{"formula": "La2ZnSnS5", "sg": "Cmc21", "case": "holes", "xc": "HSE06 + SOC", "Seebeck coefficient at 900 K (doping 1e+18 per cm³) [μV/K]": 633, "Seebeck coefficient at 900 K (doping 1e+19 per cm³) [μV/K]": 496, "Seebeck coefficient at 900 K (doping 1e+20 per cm³) [μV/K]": 302, "Seebeck coefficient at 900 K (doping 1e+21 per cm³) [μV/K]": 126}
{"formula": "Ag3F3MoO3", "sg": "R3", "case": "free carriers (electrons)", "xc": "HSE06 + SOC", "Seebeck coefficient at 900 K (doping 1e+18 per cm³) [μV/K]": -711, "Seebeck coefficient at 900 K (doping 1e+19 per cm³) [μV/K]": -513, "Seebeck coefficient at 900 K (doping 1e+20 per cm³) [μV/K]": -315, "Seebeck coefficient at 900 K (doping 1e+21 per cm³) [μV/K]": -120}
{"formula": "B6CdO18SnSr6", "sg": "R-3", "case": "holes", "xc": "r2SCAN + SOC", "remark": "The holes are so heavy that they may hop rather than move in bands, which the calculation assumes", "Seebeck coefficient at 900 K (doping 1e+18 per cm³) [μV/K]": 848, "Seebeck coefficient at 900 K (doping 1e+19 per cm³) [μV/K]": 649, "Seebeck coefficient at 900 K (doping 1e+20 per cm³) [μV/K]": 451, "Seebeck coefficient at 900 K (doping 1e+21 per cm³) [μV/K]": 251}
{"formula": "Cs2LiVO4", "sg": "Cmc21", "case": "electrons", "xc": "r2SCAN + SOC", "remark": "The electrons are so heavy that they may hop rather than move in bands, which the calculation assumes", "Seebeck coefficient at 900 K (doping 1e+18 per cm³) [μV/K]": -829, "Seebeck coefficient at 900 K (doping 1e+19 per cm³) [μV/K]": -630, "Seebeck coefficient at 900 K (doping 1e+20 per cm³) [μV/K]": -432, "Seebeck coefficient at 900 K (doping 1e+21 per cm³) [μV/K]": -232}
{"formula": "CuNbO3", "sg": "P21/c", "case": "holes", "xc": "r2SCAN + SOC", "remark": "The undoped crystal's own electrons and holes change the coefficient by 10 μV/K or more up to 10¹⁸ per cm³ at 600 K and up to 10²⁰ at 900 K, and the second set's often at heavier doping and lower temperature too. Those values, of which some even have their sign reversed, hang on the gap, and on giving electrons and holes the same relaxation time. r2SCAN usually makes a gap too narrow. HSE06 gives these bands a gap of 1.80 eV", "Seebeck coefficient at 900 K (doping 1e+18 per cm³) [μV/K]": -409, "Seebeck coefficient at 900 K (doping 1e+19 per cm³) [μV/K]": -127, "Seebeck coefficient at 900 K (doping 1e+20 per cm³) [μV/K]": 412, "Seebeck coefficient at 900 K (doping 1e+21 per cm³) [μV/K]": 242}
{"formula": "Cu4Mo5O17", "sg": "P-1", "case": "free carriers (electrons)", "xc": "HSE06 + SOC", "remark": "The electrons are so heavy that they may hop rather than move in bands, which the calculation assumes", "Seebeck coefficient at 900 K (doping 1e+18 per cm³) [μV/K]": -780, "Seebeck coefficient at 900 K (doping 1e+19 per cm³) [μV/K]": -585, "Seebeck coefficient at 900 K (doping 1e+20 per cm³) [μV/K]": -387, "Seebeck coefficient at 900 K (doping 1e+21 per cm³) [μV/K]": -192}
{"formula": "BaPbZn", "sg": "P6_3/mmc", "case": "free carriers (electrons)", "xc": "HSE06 + SOC", "Seebeck coefficient at 900 K (doping 1e+18 per cm³) [μV/K]": -45, "Seebeck coefficient at 900 K (doping 1e+19 per cm³) [μV/K]": -46, "Seebeck coefficient at 900 K (doping 1e+20 per cm³) [μV/K]": -58, "Seebeck coefficient at 900 K (doping 1e+21 per cm³) [μV/K]": -95}
{"formula": "Ca2NPZn", "sg": "P2_1/m", "case": "holes", "xc": "r2SCAN + SOC", "Seebeck coefficient at 900 K (doping 1e+18 per cm³) [μV/K]": 589, "Seebeck coefficient at 900 K (doping 1e+19 per cm³) [μV/K]": 401, "Seebeck coefficient at 900 K (doping 1e+20 per cm³) [μV/K]": 213, "Seebeck coefficient at 900 K (doping 1e+21 per cm³) [μV/K]": 62}
{"formula": "Ga4S7Sn", "sg": "Pc", "case": "holes", "xc": "HSE06 + SOC", "Seebeck coefficient at 900 K (doping 1e+18 per cm³) [μV/K]": 712, "Seebeck coefficient at 900 K (doping 1e+19 per cm³) [μV/K]": 514, "Seebeck coefficient at 900 K (doping 1e+20 per cm³) [μV/K]": 317, "Seebeck coefficient at 900 K (doping 1e+21 per cm³) [μV/K]": 129}
{"formula": "Se3SiTl2", "sg": "P-1", "case": "free carriers (electrons)", "xc": "r2SCAN + SOC", "Seebeck coefficient at 900 K (doping 1e+18 per cm³) [μV/K]": -713, "Seebeck coefficient at 900 K (doping 1e+19 per cm³) [μV/K]": -515, "Seebeck coefficient at 900 K (doping 1e+20 per cm³) [μV/K]": -318, "Seebeck coefficient at 900 K (doping 1e+21 per cm³) [μV/K]": -127}
{"formula": "alpha-Na2S2", "case": "free carriers (electrons)", "xc": "HSE06 + SOC", "Seebeck coefficient at 900 K (doping 1e+18 per cm³) [μV/K]": -696, "Seebeck coefficient at 900 K (doping 1e+19 per cm³) [μV/K]": -498, "Seebeck coefficient at 900 K (doping 1e+20 per cm³) [μV/K]": -307, "Seebeck coefficient at 900 K (doping 1e+21 per cm³) [μV/K]": -144}
{"formula": "AlNbO4", "sg": "C2/m", "case": "holes", "xc": "r2SCAN + SOC", "remark": "The holes are so heavy that they may hop rather than move in bands, which the calculation assumes", "Seebeck coefficient at 900 K (doping 1e+18 per cm³) [μV/K]": 791, "Seebeck coefficient at 900 K (doping 1e+19 per cm³) [μV/K]": 593, "Seebeck coefficient at 900 K (doping 1e+20 per cm³) [μV/K]": 394, "Seebeck coefficient at 900 K (doping 1e+21 per cm³) [μV/K]": 193}
{"formula": "AgBiO3", "sg": "R-3", "case": "holes", "xc": "r2SCAN + SOC", "remark": "The undoped crystal's own electrons and holes change the coefficient by 10 μV/K or more up to 10²¹ per cm³ at 300 K, up to 10²¹ at 600 K and up to 10²¹ at 900 K, and the second set's often at heavier doping and lower temperature too. Those values, of which some even have their sign reversed, hang on the overlap, and on giving electrons and holes the same relaxation time. r2SCAN can close a real gap. HSE06 gives these bands no gap", "Seebeck coefficient at 900 K (doping 1e+18 per cm³) [μV/K]": -52, "Seebeck coefficient at 900 K (doping 1e+19 per cm³) [μV/K]": -52, "Seebeck coefficient at 900 K (doping 1e+20 per cm³) [μV/K]": -51, "Seebeck coefficient at 900 K (doping 1e+21 per cm³) [μV/K]": -36}
{"formula": "B3LiS6Sr", "sg": "Cc", "case": "free carriers (electrons)", "xc": "HSE06 + SOC", "Seebeck coefficient at 900 K (doping 1e+18 per cm³) [μV/K]": -767, "Seebeck coefficient at 900 K (doping 1e+19 per cm³) [μV/K]": -569, "Seebeck coefficient at 900 K (doping 1e+20 per cm³) [μV/K]": -370, "Seebeck coefficient at 900 K (doping 1e+21 per cm³) [μV/K]": -170}
{"formula": "CuFSeSr", "sg": "P4/nmm", "case": "free carriers (electrons)", "xc": "r2SCAN + SOC", "Seebeck coefficient at 900 K (doping 1e+18 per cm³) [μV/K]": -484, "Seebeck coefficient at 900 K (doping 1e+19 per cm³) [μV/K]": -289, "Seebeck coefficient at 900 K (doping 1e+20 per cm³) [μV/K]": -121}
{"formula": "CdMg5S6", "sg": "C2/m", "case": "free carriers (electrons)", "xc": "HSE06 + SOC", "Seebeck coefficient at 900 K (doping 1e+18 per cm³) [μV/K]": -596, "Seebeck coefficient at 900 K (doping 1e+19 per cm³) [μV/K]": -399, "Seebeck coefficient at 900 K (doping 1e+20 per cm³) [μV/K]": -209, "Seebeck coefficient at 900 K (doping 1e+21 per cm³) [μV/K]": -63}
{"formula": "MgO5Zr2", "sg": "Cmcm", "case": "free carriers (electrons)", "xc": "r2SCAN + SOC", "Seebeck coefficient at 900 K (doping 1e+18 per cm³) [μV/K]": -732, "Seebeck coefficient at 900 K (doping 1e+19 per cm³) [μV/K]": -534, "Seebeck coefficient at 900 K (doping 1e+20 per cm³) [μV/K]": -337, "Seebeck coefficient at 900 K (doping 1e+21 per cm³) [μV/K]": -152}
{"formula": "SrGe(PO4)2", "sg": "C2/m", "case": "electrons", "xc": "HSE06 + SOC", "Seebeck coefficient at 900 K (doping 1e+18 per cm³) [μV/K]": -635, "Seebeck coefficient at 900 K (doping 1e+19 per cm³) [μV/K]": -438, "Seebeck coefficient at 900 K (doping 1e+20 per cm³) [μV/K]": -255, "Seebeck coefficient at 900 K (doping 1e+21 per cm³) [μV/K]": -120}
{"formula": "BRh3Zr", "sg": "Pm-3m", "case": "holes", "xc": "HSE06 + SOC", "Seebeck coefficient at 900 K (doping 1e+18 per cm³) [μV/K]": 0, "Seebeck coefficient at 900 K (doping 1e+19 per cm³) [μV/K]": 4, "Seebeck coefficient at 900 K (doping 1e+20 per cm³) [μV/K]": 41, "Seebeck coefficient at 900 K (doping 1e+21 per cm³) [μV/K]": 117}
{"formula": "CuNaTe", "sg": "P4/nmm", "case": "holes", "xc": "HSE06 + SOC", "Seebeck coefficient at 900 K (doping 1e+18 per cm³) [μV/K]": 633, "Seebeck coefficient at 900 K (doping 1e+19 per cm³) [μV/K]": 437, "Seebeck coefficient at 900 K (doping 1e+20 per cm³) [μV/K]": 256, "Seebeck coefficient at 900 K (doping 1e+21 per cm³) [μV/K]": 115}
{"formula": "Li2Nb4O11", "sg": "C2/m", "case": "free carriers (electrons)", "xc": "HSE06 + SOC", "Seebeck coefficient at 900 K (doping 1e+18 per cm³) [μV/K]": -694, "Seebeck coefficient at 900 K (doping 1e+19 per cm³) [μV/K]": -496, "Seebeck coefficient at 900 K (doping 1e+20 per cm³) [μV/K]": -297, "Seebeck coefficient at 900 K (doping 1e+21 per cm³) [μV/K]": -100}
{"formula": "WAlB", "sg": "Cmcm", "case": "electrons", "xc": "r2SCAN + SOC", "remark": "The undoped crystal's own electrons and holes change the coefficient by 10 μV/K or more up to 10²¹ per cm³ at 300 K, up to 10²¹ at 600 K and up to 10²¹ at 900 K, and the second set's often at heavier doping and lower temperature too. Those values hang on the overlap, and on giving electrons and holes the same relaxation time. r2SCAN can close a real gap. HSE06 gives these bands no gap", "Seebeck coefficient at 900 K (doping 1e+18 per cm³) [μV/K]": -20, "Seebeck coefficient at 900 K (doping 1e+19 per cm³) [μV/K]": -21, "Seebeck coefficient at 900 K (doping 1e+20 per cm³) [μV/K]": -21, "Seebeck coefficient at 900 K (doping 1e+21 per cm³) [μV/K]": -27}
{"formula": "TlSe-type GaInTe2", "case": "free carriers (electrons)", "xc": "HSE06 + SOC", "Seebeck coefficient at 900 K (doping 1e+18 per cm³) [μV/K]": -7, "Seebeck coefficient at 900 K (doping 1e+19 per cm³) [μV/K]": -25, "Seebeck coefficient at 900 K (doping 1e+20 per cm³) [μV/K]": -140, "Seebeck coefficient at 900 K (doping 1e+21 per cm³) [μV/K]": -65}
{"formula": "Cl6Pb2Pd", "sg": "P2_1/c", "case": "holes", "xc": "r2SCAN + SOC", "Seebeck coefficient at 900 K (doping 1e+18 per cm³) [μV/K]": 759, "Seebeck coefficient at 900 K (doping 1e+19 per cm³) [μV/K]": 571, "Seebeck coefficient at 900 K (doping 1e+20 per cm³) [μV/K]": 372, "Seebeck coefficient at 900 K (doping 1e+21 per cm³) [μV/K]": 169}